First-principles data

Q: What does ωB97X-D3(BJ) give for gaseous Co(SiH3)(CO)⁺ (doublet, cation of: carbonyl(silyl)cobalt)?
A: The Hirshfeld charge on Co is 0.35 e, the silyl Hirshfeld charge is 0.45 e, the net Hirshfeld charge on coordinated CO is 0.20 e, the Hirshfeld spin population ρ_spin(Co) is 1.42, the Hirshfeld-partitioned spin population of the silyl substituent is -0.37 and the carbonyl ligand Hirshfeld spin population is -0.05.